Computed values

Y$_{8}$Sn$_{5}$Ge [#82] was studied in r²SCAN, where its shear modulus G equals 38.8 GPa, its Young's modulus E equals 97.1 GPa, its Poisson ratio equals 0.25, its crystal density equals 5.82 g/cm^3, its bulk modulus B equals 64.5 GPa and its universal anisotropy factor A$_{U}$ equals 0.36. Within r2SCAN shifted to the HSE06 gap, La$_{8}$Si$_{5}$ON$_{14}$ [#2] is found to have a 589 nm refractive index for polarization 17° off the c-axis of 2.49, a principal refractive index at 589 nm (47° from b) of 2.51 and a n (λ = 589 nm, E at 29° to a) of 2.54.